Simulation summary

Calculations on As on Si's site next to B on Si's site in α-quartz SiO2 (P3221) (charge 0, atom: B with 4 O at 1.42 to 1.71 Å, part of the defect) with PBEsol ΔSCF on r²SCAN geometries (remark: such values missed their lab check, which had only other elements) yield a B 1s binding energy minus that of boron substituting for silicon in charge state -1 of 1.27 eV.